{"compound": "Fe2IrAu5", "space_group": "P4/mmm, #123", "method": "DFT-r2SCAN", "largest local moment [Bohr magnetons]": 3.29, "μ_0M_s [T]": 0.00, "modulus of the electron spin polarization P(EF) [%]": 0.00, "lowest energy among non-FM spin configurations, referenced to FM [meV per magnetic atom]": -104}
{"compound": "KYMg4Se4S2", "space_group": "P-3m1", "method": "DFT-HSE06", "calculated Eg (direct) [eV]": 3.09}
{"compound": "TiV11Ga3Si", "space_group": "Cm", "system": "(42-1) surface", "method": "DFT-PBEsol", "γ_surf [J m⁻²]": 2.5}
{"compound": "gadolinium tungstate (Gd2W3O12)", "space_group": "Ia-3d, #230", "method": "DFT-r2SCAN", "mass per unit volume [g/cm3]": 5.22, "decomposition energy ΔEd (compound minus competing phases) [meV per atom]": 68, "E_coh per atom [eV per atom]": 6.65, "measured": "Gd2W3O12 (C2/c): density 7470 kg/m³"}
{"compound": "Ta2W3Ge2Si8", "space_group": "I4/mmm", "method": "r2SCAN+rVV10", "V/N [Å³/atom]": 14}
{"compound": "LiLaSnBi", "space_group": "P4/nmm, #129", "method": "r2SCAN+rVV10, from the optical spectrum", "Drude plasma frequency [eV]": 3.98}
{"compound": "Cu7S3Cl4", "space_group": "P3m1, #156", "method": "DFT-r2SCAN", "photon-energy span of the optically clear window above the lowest-lying plasmon mode [eV]": 0.48, "width of the spectral range with hyperbolic behavior [eV]": 0.01, "C*": 2, "CIE 1976 lightness (L*)": 30, "CIELAB red–green component": 0.00, "b* color value (+ yellow, − blue)": -1}
{"compound": "Y4NbN5", "space_group": "C2/m", "system": "(31-2) surface", "method": "DFT-r2SCAN", "γ_surf [J m⁻²]": 1.1}